Simulation summary

We ran LDA on the (11-20) surface of MgCdSe2 [P3m1] (6.5 Å film) and found that its VBM depth below vacuum is 6.13 eV.
When the (101) surface of ZnGa2S4 (zinc gallium sulfide) [I-42m] (4.6 Å thin film) is calculated with HSE06+D4, the VBM depth below vacuum is 7.06 eV.
We ran GGA-PBE on a (0001)-oriented slab of Ga2O3 (gallium sesquioxide) (about 9 Å thick, with yttrium in place of the outermost gallium) and found that its VBM depth below vacuum is 2.46 eV.
We ran PBE0@PBE on the (0001) surface of β-trisilicon tetranitride (5.9 Å thin film) and found that its VBM depth below vacuum is 7.42 eV.
When the (100) surface of KLaTi2O6 [I-42m] (11.1 Å thin film) is calculated with GGA-PBE, the VBM depth below vacuum is 5.98 eV.
We ran GGA-PBE on the (11-20) surface of Sr2AgAuBi2 [P-6m2] (4.9 Å thin film) and found that its VBM depth below vacuum is 3.82 eV.
We ran GGA-PBE on the (110) surface of antifluorite disodium selenide (19.4 Å thin film) and found that its VBM depth below vacuum is 4.62 eV.
We ran HSE06@PBE on the (010) surface of GeSiN2O [Cc] (8.5 Å thin film) and found that its VBM depth below vacuum is 7.48 eV.
When the (110) surface of BaSrO2 [P4/mmm] (5.4 Å thin film) is calculated with optB88-vdW, the VBM depth below vacuum is 3.16 eV.
We ran GGA-PBEsol on the (11-20) surface of SrBiSbO6 [P312] (5.4 Å thin film) and found that its VBM depth below vacuum is 6.59 eV.
When the (001) surface of CsGaS2-mC16 (11.1 Å thin film) is calculated with GGA-PBE, the VBM depth below vacuum is 5.24 eV.
We ran r²SCAN on the (110) surface of PbSn4Se5 [I4/mmm] (12.0 Å thin film) and found that its VBM depth below vacuum is 4.23 eV.
We ran LDA on an atomically thin sheet of Hf3Se5S [P31m] (1-layer slab) and found that its VBM depth below vacuum is 5.87 eV.
We ran PBE+D3(BJ) on the (110) surface of CsCl-type CsI [Pm-3m] (16.5 Å film) and found that its VBM depth below vacuum is 4.95 eV. When CsI (Pm-3m) is measured, the ionisation energy is 6.45 eV (photoelectric threshold).
We ran GGA-PBE on an atomically thin sheet of Pt3SeS5 (remark: doubtful) and found that its VBM depth below vacuum is 6.36 eV.
When an atomically thin sheet of MgZnI4 [P2/m] (1-layer slab) is calculated with r2SCAN+D3(BJ), the VBM depth below vacuum is 6.56 eV.
When the (11-20) surface of AlGaMgO4 [R3m] (6.3 Å thin film) is calculated with SCAN, the VBM depth below vacuum is 6.46 eV.
We ran PBEsol+D3(BJ) on the (11-20) surface of InAl2P3 [P3m1] (8.0 Å thin film) and found that its VBM depth below vacuum is 5.52 eV.
When an atomically thin sheet of CdI2-type magnesium diiodide [P-3m1] (1-layer slab) is calculated with LDA, the VBM depth below vacuum is 6.48 eV.
We ran revPBE+D3(BJ) on the (101) surface of Bi2O2Se (bismuth oxyselenide) [I4/mmm] (3.7 Å thin film) and found that its VBM depth below vacuum is 4.68 eV. Experiment gives Bi2O2Se (I4/mmm) an ionisation energy of 5.1 eV (n-type, valence band level).
We ran r2SCAN+D3(BJ) on an atomically thin sheet of AuCuO4F2 [C2] (N = 2 layers) and found that its VBM depth below vacuum is 7.30 eV.
We ran r²SCAN on a (10-10)-oriented slab of ZnO (zinc monoxide) (about 14 Å thick, with nickel in place of the outermost zinc) and found that its VBM depth below vacuum is 5.67 eV.
When the (110) surface of BN (boron nitride) [F-43m] (9.0 Å thin film) is calculated with GGA-PBE, the VBM depth below vacuum is 6.66 eV.
When the (010) surface of Y2Hf2O7 (yttrium hafnate) [C2/m] (9.4 Å thin film) is calculated with LDA, the VBM depth below vacuum is 5.84 eV.